Crystal	Symmetry	System	Functional	Remark	Highest Γ-point phonon frequency [cm⁻¹]
MoPt2-type VPt2	Immm	+1% biaxial strain in the (001) plane	PET-MAD-S 1.6 (machine-learned potential)	without LO-TO splitting	207
rhombohedral Cs3K2AuSb2	R-3m	-1.2% biaxial strain parallel to (0001)	PBEsol	without LO-TO splitting	163
trigonal PdCuSb2	P-3m1	-	PBEsol	without LO-TO splitting	222
tetragonal Ti2Ni	I4/mmm	under biaxial strain of +2.4% in the (001) plane, other dimensions fixed	r²SCAN	without LO-TO splitting	308
tetragonal CdInAlTe4	I-4	-	PBEsol	without LO-TO splitting	311
trigonal Zr3STe5	P3m1	-	r²SCAN+rVV10	without LO-TO splitting	277
cubic Ba4Au	Pm-3m	-	HSE06	without LO-TO splitting	94
SnGe8Pb3	Pmm2	at 1.5 GPa	PBEsol	without LO-TO splitting	256
tetragonal VIr2Rh	P4/mmm	-2% biaxial strain parallel to (110)	r²SCAN	without LO-TO splitting	242
Ruddlesden-Popper Sr3Fe2O6	I4/mmm	+3% shear deformation between [001] and [110]	rigid-ion Morse (force field)	not the ground state; without LO-TO splitting	644
rhombohedral Pb3CdS2Se2	R3m	+3.6% shear deformation between [11-20] and [1-100]	PET-MAD-S 1.6 (machine-learned potential)	without LO-TO splitting	243
rhombohedral Ca2CdTeO6	R3	-	r²SCAN+D3(BJ)-ATM	without LO-TO splitting	715
orthorhombic Cd2HgZnSe3S	Pmm2	-	HSE06	without LO-TO splitting	264
orthorhombic Sc3Y2N5	Immm	-	r²SCAN	without LO-TO splitting	628
tetragonal Zr2AgAl	P4/mmm	uniaxial strain ε = +0.5% along [110]	PET-OMAD-S (machine-learned potential)	without LO-TO splitting	315
tetragonal LiSr2AgO4	P4/mmm	uniaxial strain ε = +1.5% along [001]	HSE06	without LO-TO splitting	605